First-principles data

Calculations on Fe2Rh8Zn2SnPb3 [I4/mmm] with BEEF-vdW (remark: doubtful: it includes the strain energy of another functional's geometry) yield an energy of mixing from FeRh4ZnPb2 and FeRh4ZnSn2 in the P4/mmm structure of 2.829 meV/atom.